Compound; Space group; Case; Theory; Remark; Result
Ag; Fm-3m; at 3 GPa; AM05; doubtful; N(E) within ~0.2 eV of EF 0.259 states/eV per atom
ZrHfC2; P-6m2; -; r²SCAN+rVV10; -; N(E) within ~0.2 eV of EF 0.079 states/eV per atom
GeSi3; P3m1; +1.6% biaxial strain in the (0001) plane, other dimensions held; PBEsol; -; "strain energy Es 7.176 meV/atom; mean in-plane stress (negative in compression) 3.369 GPa"
LaSi2; I4/mmm; -; r2SCAN; -; atomic volume 26.2 Å³ per atom
KCuTe; P4/nmm; -; PET-OMat-S (machine-learned potential); without LO-TO splitting; top zone-centre optical mode 143 1/cm
SnSi7; I-42m; -; PBEsol; -; computed smallest valence-to-conduction band gap at the same k-point 0.501 eV
face-centered cubic Ir; -; -; r2SCAN; -; N(E) within ~0.4 eV of EF 0.895 states/eV per atom
NaNCO; R3m; -; PBEsol; -; "Hill shear modulus 5.40 GPa; E_Hill 15.20 GPa; elastic constant C11 35.44 GPa; elastic constant C12 12.53 GPa; elastic constant C13 20.68 GPa"